Computed values

Zr$_{2}$AuAg (space group Pmmm) was studied in PET-OMat-S (machine-learned potential) (remark: doubtful: it relaxed to a cell whose proportions differ from the given one's by over 8%), where its bulk modulus B equals 107 GPa.
LiNbOsSi (space group F-43m) was studied in DFT-PBEsol, where its G$_{VRH}$ equals 99.26 GPa, its E$_{Hill}$ equals 256.8 GPa, its elastic constant C$_{11}$ equals 288.3 GPa, its elastic constant C$_{12}$ equals 166.5 GPa, its elastic constant C$_{44}$ equals 137.7 GPa and its Hill-averaged Poisson ratio equals 0.293.
NaGaSe$_{2}$ (space group I-42d) was studied in hybrid DFT (HSE06), where its V/N equals 26.8 Å³ per atom.
Within PBEsol+DMFT, HfTiN$_{2}$S (space group I4mm) ((001) biaxial strain, ε = -1%) is found to have a largest local d moment surviving at long times in the paramagnet of 0.073 μB and a maximum equal-time d-shell moment of 1.326 μB.